Calculated properties

- a-GaZnO (Ga:Zn = 2:1), O atom (bonded to 2 Ga and 1 Zn; 3.46 Å from the defect) at an O vacancy with one H 2.8 Å away (charge -1; as H on metal; the missing O was bonded to 2 Ga and 1 Zn; the metals nearest to the vacant site are Ga at 1.5 Å, Ga at 1.5 Å, Zn at 2.6 Å, Ga at 3.5 Å and Zn at 3.5 Å): r2SCAN (remark: such values missed their lab check; a learned potential made the glass; metals trap two of the electrons) quadrupole coupling C_Q of ¹⁷O 5.20 MHz, field-gradient asymmetry η 0.49
- a-InZnO (In:Zn = 1:3), O atom (bonded to 1 In and 3 Zn at 1.86 to 2.20 Å), non-defective cell, melt-quench realization 7: LAK on r2SCAN geometries (remark: such values missed their lab check; a learned potential made the glass) quadrupole coupling C_Q of ¹⁷O 3.56 MHz
- amorphous mixed oxide of indium, gallium and zinc in the atomic proportions 1:1:4, O atom (bonded to 1 In and 2 Zn; to 2 In and 2 Zn without the defect; 1.54 Å from the defect) at interstitial H (charge -1; as a hydroxyl; nearest metals Zn at 2.3 Å, Zn at 2.5 Å, Zn at 2.5 Å, Zn at 2.6 Å and Zn at 2.9 Å): LAK on r2SCAN geometries (remark: such values missed their lab check; a learned potential made the glass; metals trap two of the electrons, and in HSE06 such forms are almost never as stable as charge +1; includes a lasting rearrangement of the glass) quadrupole coupling C_Q of ¹⁷O 2.30 MHz
- amorphous In-Zn oxide (In:Zn = 2:1), O atom (bonded to 2 In and 2 Zn; 1.74 Å from the defect) at interstitial H (charge +1; as a hydroxyl; nearest metals Zn at 2.3 Å, In at 2.6 Å, In at 2.7 Å, In at 2.7 Å and In at 2.8 Å): HSE06 on r2SCAN geometries (remark: such values missed their lab check; a learned potential made the glass; the structure isn't a minimum in HSE06) quadrupole coupling C_Q of ¹⁷O -3.32 MHz